Computed values

Q: What does r²SCAN give for Y2Ni9Ga in Cmmm?
A: The rigidity modulus is 74 GPa and the Young's modulus is 192 GPa.

Task: estimate the r²SCAN result for Ag2BeSnTe4 in I-42m.
Answer: rigidity modulus 17 GPa and Young's modulus 44 GPa

Task: estimate the PBEsol result for SmGa2 in P6/mmm.
Answer: rigidity modulus 61 GPa and Young's modulus 147 GPa

Task: estimate the r²SCAN+rVV10 result for Mg2Al2Se5 in P-3m1.
Answer: rigidity modulus 22 GPa and Young's modulus 57 GPa

Task: estimate the r²SCAN result for TaAlB4 in P6/mmm.
Answer: rigidity modulus 186 GPa and Young's modulus 443 GPa

Task: estimate the r²SCAN result for NbVP in Pnma.
Answer: rigidity modulus 122 GPa and Young's modulus 311 GPa

Q: What does r²SCAN+rVV10 give for La2SnSb in Cmcm?
A: The rigidity modulus is 30 GPa and the Young's modulus is 77 GPa.

Q: What does r²SCAN give for Ca3Pd4Ge4 in Immm?
A: The rigidity modulus is 31 GPa and the Young's modulus is 82 GPa.

Task: estimate the r²SCAN result for pyrochlore bismuth pyrotitanate.
Answer: rigidity modulus 81 GPa and Young's modulus 213 GPa

Q: What does r²SCAN give for PbGa2O5 in Cmcm?
A: The rigidity modulus is 52 GPa and the Young's modulus is 139 GPa.

Q: What does r²SCAN+rVV10 give for Hg4CdTeSe4 in R3m?
A: The rigidity modulus is 12 GPa and the Young's modulus is 34 GPa.

Q: What does r²SCAN give for YNiAl4Ge2 in R-3m?
A: The rigidity modulus is 66 GPa and the Young's modulus is 160 GPa.

Task: estimate the r²SCAN result for Ca2YNbO6 in P2_1/c.
Answer: rigidity modulus 81 GPa and Young's modulus 206 GPa

Task: estimate the r²SCAN+U result for spinel cobalt rhodite.
Answer: rigidity modulus 61 GPa and Young's modulus 167 GPa

Q: What does r²SCAN give for PtSnTe in P213?
A: The rigidity modulus is 61 GPa and the Young's modulus is 154 GPa.

Q: What does r²SCAN give for AgCu24Ti3Mo4Se32 in I-42m?
A: The rigidity modulus is 23 GPa and the Young's modulus is 58 GPa.

Q: What does r²SCAN+rVV10 give for Ba2CdAs2 in Cmc2_1?
A: The rigidity modulus is 23 GPa and the Young's modulus is 58 GPa.

Q: What does r²SCAN give for Sr2MgN2 in I4/mmm?
A: The rigidity modulus is 33 GPa and the Young's modulus is 84 GPa.

Q: What does r²SCAN give for Zr4Co3Ni in Im-3m?
A: The rigidity modulus is 57 GPa and the Young's modulus is 150 GPa.

Task: estimate the PBEsol result for Mg6In2N in P4/mmm.
Answer: rigidity modulus 33 GPa and Young's modulus 82 GPa

Task: estimate the r²SCAN result for PrAlTeO6 in P-31c.
Answer: rigidity modulus 74 GPa and Young's modulus 192 GPa

Q: What does r²SCAN+rVV10 give for Li5SbO5 in C2/m?
A: The rigidity modulus is 39 GPa and the Young's modulus is 100 GPa.

Q: What does r²SCAN give for CuBSeS in I212121?
A: The rigidity modulus is 60 GPa and the Young's modulus is 151 GPa.

Q: What does r²SCAN give for CaPd2In7 in I4/mmm?
A: The rigidity modulus is 30 GPa and the Young's modulus is 78 GPa.

Q: What does r²SCAN+rVV10 give for BaPtBi in Pnma?
A: The rigidity modulus is 26 GPa and the Young's modulus is 69 GPa.

Task: estimate the r²SCAN result for GeMoO2 in R-3m.
Answer: rigidity modulus 82 GPa and Young's modulus 208 GPa

Q: What does r²SCAN give for InCrO3 in R3c?
A: The rigidity modulus is 94 GPa and the Young's modulus is 242 GPa.

Q: What does r²SCAN+rVV10 give for lanthanum arsenate (LaAsO4) in I4_1/a?
A: The rigidity modulus is 54 GPa and the Young's modulus is 143 GPa.

Q: What does r²SCAN give for HfZr2C2 in C2/c?
A: The rigidity modulus is 117 GPa and the Young's modulus is 285 GPa.

Q: What does r²SCAN give for Zr6O2N in Pnnm?
A: The rigidity modulus is 104 GPa and the Young's modulus is 259 GPa.

Task: estimate the r²SCAN result for FeCo6Si3 in P2_1/m.
Answer: rigidity modulus 105 GPa and Young's modulus 274 GPa

Task: estimate the r²SCAN result for lithium (Li) in Fm-3m.
Answer: rigidity modulus 5 GPa and Young's modulus 13 GPa
Experimentally, Li (Im-3m) has a Young's modulus of 11.8 GPa. Experimentally, Li (bcc, Im-3m) has a shear modulus of 4.24 GPa (298 K).